Crystal & Case & Method & Remark & Result \\
\hline
the reaction SiF2CH3* → SiFCH3* + F* on Mo/Si-terminated tetragonal MoSi2(110) & - & rev-vdW-DF2 & not checked against measurements & reaction energy (each species adsorbed separately) 0.53 eV \\
reaction Ru(chd)(CO)3* + O* → Ru(cyclo[CH2CHCHCHCHCH])(CO)3* + OH* on Ru(10-15) & chd: 1,3-cyclohexadiene & optB88-vdW//rev-vdW-DF2 & this method puts whole depositions too far uphill; an adsorbate's ring lies on the surface, and has nearly left its metal & reaction energy (each species adsorbed separately) -0.32 eV \\
the reaction dmap* → CH3N(CH3)CH2C(CH3)O* + H* on Al/Cu-terminated η2-CuAl(001) (axes b < c < a) & dmap: 1-dimethylamino-2-propoxide & r²SCAN+rVV10//rev-vdW-DF2 & not checked against measurements & reaction energy (each species adsorbed separately) 0.34 eV \\
the reaction TiCl4* + Si* → TiCl3* + SiCl* on Si/Ti-terminated Ti5Si3(0001) & - & rev-vdW-DF2 & this method puts whole depositions too far uphill; the program warned about an electronic state & reaction energy (each species adsorbed separately) -0.82 eV \\
the reaction Rh(CH2CHCHCH2)* + O* → Rh* + CH2CHCH(CH2)O* on Rh(100) & - & rev-vdW-DF2 & this method puts whole depositions too far uphill & reaction energy (each species adsorbed separately) 0.64 eV \\
clean GaP(110) & etch step *PH + HBr(g) → Br (on 1 Ga) + *PH-H (HBr splitting its H-Br bond; once the site has reacted with 1 HBr), 1.25 nm² surface cell & r²SCAN+rVV10 & not checked against measurements & reaction energy (from the separated reactants to the product) -0.70 eV \\
step in which adsorbed CH2C(O)CHC(CH2)O and adsorbed O react to give adsorbed CH2C(O)CHC(CH)O and adsorbed OH on Ir(100) & - & RPBE//rev-vdW-DF2 & not checked against measurements & reaction energy (each species adsorbed separately) -0.15 eV \\
clean Ge(001)-(2×1) surface & reaction Al(CH3)3(g) → Al(CH3)2* + CH3* (dissociative adsorption; the two halves go to the two atoms of one dimer) at whichever two nearby dimer atoms give the lowest path (bare Ge and bare Ge), 2.56 nm² surface cell & HSE06-D3(BJ)//r²SCAN+rVV10 & not checked against measurements & reaction energy (from the separated reactants to the product) -2.06 eV \\
the reaction CH3CH(CH3)NCHCHNC(CH3)CH3* → CH3CH(CH3)NCHCNC(CH3)CH3* + H* on Ni(111) & - & rev-vdW-DF2 & not checked against measurements & reaction energy (each species adsorbed separately) -0.22 eV \\
elementary step CH2CH* → C2H2* + H* on the Si-terminated (210) surface of HfSi (cell with b < c < a) & - & r²SCAN+rVV10//rev-vdW-DF2 & not checked against measurements & reaction energy (each species adsorbed separately) 0.26 eV \\
hydroxylated rutile-SnO2(110) carrying 4.7 terminal OH nm⁻² and 4.7 bridging OH nm⁻² & reaction O-Sn(NMe2)3* + OH → O-Sn(NMe2)2(OH)* + NMe2 (ligand's substitution by a radical; following O-H* + Sn(NMe2)4 → O-Sn(NMe2)3* + HNMe2; the grafted Sn is bonded to one O and one OH of the surface), 1.29 nm² surface cell & r²SCAN+rVV10 & not checked against measurements; sensitive to the slab's thickness; the starting surface has a lower form & reaction energy (from the separated reactants to the separated products) -1.64 eV \\
the reaction Al(Me-amd)(C2H5)* → Al(C2H5)* + Me-amd* on Al/Ru-terminated RuAl(110) & Me-amd: N,N'-dimethylacetamidinate & optB88-vdW//rev-vdW-DF2 & this method puts whole depositions too far uphill & reaction energy (each species adsorbed separately) 0.09 eV \\
reaction Co(EtCp)2* → Co(cyclo[C(CHCH3)CHCHCHCH])(EtCp)* + H* on Co(0001) & - & r²SCAN+rVV10//rev-vdW-DF2 & this method puts whole depositions too far uphill; its magnetic state may differ from rev-vdW-DF2's; an adsorbate's ring lies on the surface, and has nearly left its metal & reaction energy (each species adsorbed separately) -0.85 eV \\
reaction Al(N(CH3)2)2(iPr-amd)* → Al(N(CH3)2)(iPr-amd)* + N(CH3)2* on Al-terminated NiAl(100) & iPr-amd: N,N'-diisopropylacetamidinate & r²SCAN+rVV10//rev-vdW-DF2 & this method puts whole depositions too far uphill & reaction energy (each species adsorbed separately) -0.54 eV \\
bare Si(001)-2×1 & reaction Al(CH3)3(g) → Al(CH3)2* + CH3* (dissociative adsorption; the two halves go to neighbouring atoms of two dimers in one row) at whichever two nearby dimer atoms give the lowest path (bare Si and bare Si), 2.36 nm² supercell & rev-vdW-DF2//r²SCAN+rVV10 & not checked against measurements; a state with two lone dangling bonds may have a lower, spin-polarized form & reaction energy (from the separated reactants to the product) -2.17 eV \\
dissociation of adsorbed AlH2(N(CH3)2) into adsorbed AlH(N(CH3)2) and an adsorbed H atom on the Al-terminated (10-11) surface of Ni2Al3 & - & optB88-vdW//rev-vdW-DF2 & this method puts whole depositions too far uphill & reaction energy (each species adsorbed separately) 0.13 eV \\
the reaction CH3CH2CH2CH2* → CH3CH2CH2CH* + H* on Sc/Si-terminated ScSi(010) (axes c < a < b) & - & optB88-vdW//rev-vdW-DF2 & not checked against measurements & reaction energy (each species adsorbed separately) 0.70 eV \\
3C-SiC(001)-2×1, otherwise covered with H & reaction SiH2(g) → SiH2* (addition to dangling bonds; the Si atom bridges the two sites) at the two atoms of one dimer (bare Si and bare Si), 1.52 nm² surface cell & RPBE//r²SCAN+rVV10 & not checked against measurements; a structure isn't fully relaxed & reaction energy (from the separated reactants to the product, at the best site found) -3.13 eV \\
Al(CH3)3* → Al(CH3)2* + CH3* on Al-terminated θ-CuAl2(001) with 6.8 preadsorbed I atoms per nm² & surface cell area 1.46 nm² & optB88-vdW//rev-vdW-DF2 & this method puts whole depositions too far uphill; the surface itself rearranges & reaction energy (each species adsorbed separately) -0.09 eV \\
*SiClI3 → *SiI3 + *Cl on the Co/Si-terminated CoSi2(110) facet & - & r²SCAN+rVV10//rev-vdW-DF2 & not checked against measurements & reaction energy (each species adsorbed separately) -1.26 eV \\
bond scission in SiHCl3* yielding SiHCl2* + Cl* on Si-terminated NbSi2(10-12) after adsorption of an additional 13.7 Si atoms nm⁻² & surface cell area 1.53 nm² & optB88-vdW//rev-vdW-DF2 & not checked against measurements; the surface itself rearranges; the layer has a lower arrangement that the search missed & reaction energy (each species adsorbed separately) -1.16 eV \\
amorphous SiO2 with 4.1 OH per nm² & reaction O-H* + O-Ti(C5Me5)(OMe)2* → (O)2Ti(C5Me5)(OMe)* + MeOH (later ligand exchange; following O-H* + Ti(C5Me5)(OMe)3 → O-Ti(C5Me5)(OMe)2* + MeOH; the grafted Ti is bonded to one O of the surface), 1.45 nm² cell & r²SCAN+rVV10 & not checked against measurements; one patch of a glass that a learned potential made & reaction energy (to the separated products, at the best site found) 0.92 eV \\
clean anatase TiO2 (001) slab & etch step HF(g) → F (on 1 Ti) + H (on 1 O), with the surface's Ti-O parted (HF splitting its H-F bond, starting over Ti and O), 1.28 nm² surface cell & r²SCAN+rVV10 & not checked against measurements; the surface is metastable, as it has a lower form & reaction energy (from the separated reactants to the product) -2.65 eV \\
surface step Pt(COD)* → Pt* + COD* on Pt(111) & cod: 1,5-cyclooctadiene & optB88-vdW//rev-vdW-DF2 & this method puts whole depositions too far uphill & reaction energy (each species adsorbed separately) 1.16 eV \\